crystal, case, functional, remark, shortest distance from the molecule's Cl to the surface's Ru [Å], shortest distance from the molecule's Hf to the surface's Ru [Å], shortest distance from the molecule's Hf to an inhibitor's O [Å], height of the precursor's Hf above the undisturbed layer's top heavy atom [Å], net Bader charge of the adsorbed molecule [e]
bare Ru(0001), "HfCl4 adsorbed on a full inhibitor layer of isopropanol (bound by iPrOH → C3H7O* + ½ H2; 3.8 per nm²), less one molecule per cell,, 1.57 nm² cell", r2SCAN+rVV10, "the inhibitors move aside, over an unknown barrier", 2.50, 2.61, 1.97, -1.3, -0.27